Within r2SCAN, B20 GeRu (P2₁3, no. 198) is found to have a density of 10.08 g/cm³, an energy above competing phases of 8 meV/atom and a cohesive energy of 5.34 eV/atom.
AgF₇Sn (P1̄, no. 2) was studied in HSE06, where its theoretical band gap equals 3.06 eV.
Within HSE06, Th3O4NF (P3m1) is found to have a theoretical band gap of 4.43 eV.
Cu₇S₈Zn₄ (Cm, no. 8) was studied in r2SCAN, where its net moment equals 0.00 μB per atom.
Gd₅Ni₃ (I4/mcm, no. 140) was studied in r2SCAN, where its net moment equals 4.85 μB per atom.
Within r2SCAN, the (110) surface of B2 OsTi (Pm3̄m, no. 221) (remark: on (110), nearest to Os and Ti) is found to have an energy of N2's fragments side by side in r2SCAN of -1.88 eV.
AlGaN:Si (Al content 80%, Si concentration 10^19.5 cm⁻³, T_growth = 900 °C, Δμ(N) = −0.75 eV) was studied in VASP (PBEsol, Makov-Payne) (remark: the most electrons that any dose of the donor gives), where its log10 of the doping limit per cm³ equals 18.59.
N₂ on the Zn site of Zn-doped MgO(001) at an applied strain of −1% was studied in VASP (PBE-D3), where its binding energy equals 0.0556 eV.
Within DD-r2SCANH with spin-orbit coupling, KLuO₂ (R3̄m, no. 166) is found to have a theoretical band gap of 6.89 eV.
AlGeRb (P4/nmm, no. 129) was studied in r2SCAN, where its volume equals 27.6 Å³ per atom.
paralaurionite (lead hydroxychloride) was studied in HSE06, where its theoretical least direct gap equals 3.79 eV.
Within r2SCAN, lanthanum zinc titanate (La₂ZnTiO₆) (R3̄, no. 148) is found to have a density of 6.59 g/cm³, an energy above competing phases of 10 meV/atom and a cohesive energy of 6.37 eV/atom.
Within r2SCAN+rVV10, In₂NTi₂ (P3̄m1, no. 164) is found to have a net moment of 0.00 μB per atom.
The (10-10) surface of Lu2O2S (P63/mmc) was studied in r2SCAN, where its surface energy equals 1.04 J/m².
Within r2SCAN, Pd₃Te₂ (Cmcm, no. 63) is found to have a density of 9.62 g/cm³, an energy above competing phases of 63 meV/atom, a cohesive energy of 3.70 eV/atom and a states at Fermi level of 0.53 per eV per atom. Measurements on it find a density of 9.87 g/cm³ (Rh3Te2 type, X-ray density, X-ray diffraction).
Within r2SCAN, CePdSi₃ (I4mm, no. 107) is found to have a largest atomic moment of 0.91 μB, a magnetisation of 0.12 T, a size of the spin polarisation at Fermi level of 42 % and a lead of parallel spins over the best other order of 32 meV per magnetic atom.